Computed values

Within DFT (PBEsol), Ba3SrTiCoO8 [Amm2] is found to have a near-EF spin polarization of -64.59 %, a largest on-site spin moment of 0.663 Bohr magnetons and an energy of mixing ΔE_mix (reference states: Sr4TiCoO8 and Ba4TiCoO8, both in space group Cmmm) of 12.36 meV per atom.
Within r2SCAN meta-GGA, a sheet of ZrVSnSe6 [Cm] (2 layers) (remark: doubtful) is found to have a near-EF spin polarization of 67.58 %.
Within r2SCAN+rVV10, copper on the iridium site in Al1 Co1 Ir1 Ti1 [F-43m, #216] (substituted fraction x = 1/8) (remark: doubtful: the average over energy may be far from the value at the Fermi level itself, and can even change the other way) is found to have a near-EF spin polarization of 60.45 %.
I substituting for Te (3-fold site) in LaMnOTe2 [C2/m] (1 in 12) was studied in r2SCAN meta-GGA (remark: not the ground state; doubtful: the average over energy may be far from the value at the Fermi level itself, and can even change the other way), where its near-EF spin polarization equals 68.61 %.
Co5 Hf4 Zr1 [P4/mmm, #123] was studied in DFT (PBEsol), where its near-EF spin polarization equals -12.69 %, its arithmetic mean of the Voigt and Reuss shear moduli equals 43.17 GPa, its VRH Young's modulus equals 118.3 GPa, its elastic stiffness constant C11 equals 195.7 GPa, its elastic stiffness constant C12 equals 114.5 GPa and its elastic stiffness constant C13 equals 135.6 GPa.
A 2D sheet of I3 Ni1 [R-3, #148] (1-layer-thick film) was studied in r2SCAN+D3(BJ), where its near-EF spin polarization equals 82.13 % and its largest on-site spin moment equals 1.041 Bohr magnetons.
Within EV93, a neutral O interstitial in Co3GaGe2 [P6/mmm] (36-atom cell) (remark: doubtful) is found to have a near-EF spin polarization of -23.38 % and a total spin moment per cell of 2.897 Bohr magnetons.
A neutral niobium monovacancy in Co3 Ir1 Nb2 [P6_3/mmc, #194] (36-atom simulation cell) was studied in r2SCAN+rVV10, where its near-EF spin polarization equals -13.41 % and its largest on-site spin moment equals 1.627 Bohr magnetons.